Calculated properties

1. Pt2Si3 (P-3m1): DFT-PBEsol (remark: without LO-TO splitting) top optical phonon 320 cm-1
2. RuCo7 (Pmmm): SevenNet-0 (machine-learned potential) (remark: without LO-TO splitting) top optical phonon 277 cm-1
3. AuSn4InSb4 (P2): PET-OMat-S (machine-learned potential) (remark: without LO-TO splitting) top optical phonon 127 cm-1
4. UNi2P2 (P4/nmm): DFT-PBEsol (remark: without LO-TO splitting) top optical phonon 393 cm-1
5. HfPdNiAl (F-43m): HISS (remark: without LO-TO splitting) top optical phonon 259 cm-1
6. Nb2InSn3 (Fdd2): PET-MAD-S 1.6 (machine-learned potential) (remark: without LO-TO splitting) top optical phonon 236 cm-1
7. Mg2CuFeO3Se (P4/nmm): PET-OMat-S (machine-learned potential) (remark: without LO-TO splitting) top optical phonon 723 cm-1
8. Cu3Ta13 (Amm2): EAM (force field) (remark: without LO-TO splitting) top optical phonon 184 cm-1
9. TiMnPt2 (P4/mmm): PET-OMat-S (machine-learned potential) (remark: without LO-TO splitting) top optical phonon 238 cm-1
10. La2Pd2Cu (C2/m): DFT-PBEsol (remark: without LO-TO splitting) top optical phonon 196 cm-1
11. In5NAs4 (I4/mmm): GFN1-xTB (tight binding) (remark: without LO-TO splitting) top optical phonon 437 cm-1
12. LaPd4Zn (Cmmm): SevenNet-0 (machine-learned potential) (remark: without LO-TO splitting) top optical phonon 229 cm-1